We ran r2SCAN with HSE06 band edges on Cu_Hg in Cu₆Hg₃As₄S₁₂ (space group #146) (growth conditions giving the lowest defect formation energy) and found that its defect formation energy at the valence band maximum (q = 0) is 0.33 eV, its defect formation energy at the valence band maximum (q = -1) is 0.37 eV, its defect formation energy at the valence band maximum (q = -2) is 2.01 eV and its defect formation energy at the valence band maximum (q = -3) is 3.22 eV. We ran r2SCAN with HSE06 band edges on Al_Be in BeZnGe₂As₄ (space group #121) and found that its trap level Et − Ev (0/+) is 0.45 eV and its donor ionization energy (0/+) is 0.01 eV. When v_Cu⁰ in Sr₉Cu₂Zn₄O₁₄ (space group #12) (Cu-rich chemical potentials) is calculated with r2SCAN, the formation energy is 1.85 eV. When Cl_O in LaAlO₃ (space group #63) (Wyckoff site 8f, x = 0, y = 0.31, z = 0.09, optimal growth conditions for forming this defect) is calculated with r2SCAN with HSE06 band edges (remark: further charges may be stable), the defect formation energy at the valence band maximum (q = +1) is -1.89 eV. When As vacancy in HgIn4As4Se (space group R3m) (site 3a at 0 0 0.05, in the growth that favours it most) is calculated with r2SCAN+rVV10 with HSE06 band edges (remark: further charges may be stable), the formation energy (EF = Eg/2) is 1.65 eV. We ran HSE06 on the (101) surface plane of AgPdGaO₄ (space group #74) (outermost layer half a layer of Ga, subsurface Ag, from the bulk band edges) and found that its ionisation energy is 5.47 eV. We ran r2SCAN on a random solid solution of GaP₀.₈₉₃As₀.₁₀₇ (space group #186) and found that its formation energy is -0.51 eV atom⁻¹. We ran r2SCAN on the (010) surface plane of LaMgFe₂Al₇ (space group #55) (outermost layer Al, subsurface LaAl₂) and found that its sphere-integrated magnetic moment of the topmost iron atoms is 1.65 μ_B. When the (11-20) surface plane of Sc₃Rh₄Zn (space group #166) (outermost layer Sc₃Rh₄Zn, subsurface Sc₃Rh₄Zn) is calculated with r2SCAN, the surface energy is 1.84 J m-2. We ran HSE06 on F on O's site in KH3Se2O8 (space group P21/c) (site 4e at 0.38 0.22 0.88) and found that its trap level Et − Ev (-/+) is 2.77 eV and its trap depth Ec − Et (-/+) is 3.05 eV. When v_S in NdPS (space group #62) (Wyckoff 4c, x = 0.48, y = 0.25, z = 0.69, in the chemical potential limit that most favors the defect) is calculated with r2SCAN with HSE06 band edges, the formation energy (EF = Eg/2) is 1.20 eV. When O_Bi in half-Heusler ScNiBi (growth conditions giving the lowest defect formation energy) is calculated with r2SCAN with HSE06 band edges (remark: further charges may be stable), the formation energy (EF = Eg/2) is 4.66 eV.